DFT results

Within HSE06 hybrid DFT, Zr on Hf's site next to interstitial Cu in monoclinic HfO2 [P21/c] (charge 0, spin 1/2, about C1 symmetry, nucleus: O with 3 Hf at 2.10 to 2.29 Å, 1 Cu at 2.19 Å and 1 Zr at 2.24 Å, 2.24 Å from the atom with the most spin) (remark: this charge is never the stable one) is found to have a p-orbital spin population in the atom's PAW sphere of 0.043 electrons.

Within r²SCAN+rVV10, a gain peak (mostly the O-H stretch of hydrogen-bonded OH bonded to Si) in the infrared difference spectrum (after less before, reacting groups only, field normal to the surface, 20 cm-1 line width) of the step B-O-H* + HfCl4 → B-O-HfCl3* + HCl (earlier: BCl3 binds at O-H and loses Cl as HCl, then H2O replaces the grafted group's Cl with OH, releasing HCl (twice)) on alpha-cristobalite SiO₂ (101) surface carrying 4.9 × 10¹⁴ single silanols/cm² (A_cell = 1.6 nm²) (remark: not checked against measurements; the product may have lower forms) is found to have an increase in IIR per cell, reported as one line of the same peak amplitude of 210 km/mol.